DFT results

1. MnGa₄ [Im3̄m, No. 229], -1% biaxial strain parallel to (001): DFT (PBEsol) volume 16.6 Å³ per atom
2. alpha-NaCoO₂: PET-MAD-S 1.6+D3(BJ) (machine-learned potential) volume 9.2 Å³ per atom